PBE run on Hf1 S8 Zr3 (R-3m, no. 166), P = 7.5 GPa finished: electronic DOS in a window of about ±0.4 eV centered on the Fermi energy = 0.242 states/eV per atom